Q: What does vdW-DF-cx give for a two-dimensional crystal of HfSnS4 (Pmc2_1, No. 26) (layer count 1) (remark: doubtful: it includes the strain energy of another functional's geometry)?
A: The E_f is -1.04 eV per atom.

Task: estimate the PBEsol result for KNa2Ga3Te6 (C2/m, No. 12).
Answer: D(E) averaged from about 0.4 eV below to about 0.4 eV above EF 0.349 states/eV per atom